Simulation summary

δ3-MoN was studied in r2SCAN, where its density of states within about 0.4 eV of the Fermi level equals 0.363 states/eV per atom.
Within HSE12s, Ti4NbW3Cu4 [P-1, No. 2] (at 2.5 GPa) is found to have a calculated band gap of 0.00 eV.
ScRh4In3 [R-3m, No. 166] was studied in HSE06, where its bulk modulus equals 169 GPa.
epsilon-Cu3Sn [Pmmn, No. 59] (+1.2% [100]/[010] shear strain) was studied in r2SCAN, where its density of states within about 0.2 eV of the Fermi level equals 0.259 states/eV per atom, its energy relative to the unstrained cell equals 0.427 meV/atom and its shear stress equals 0.783 GPa.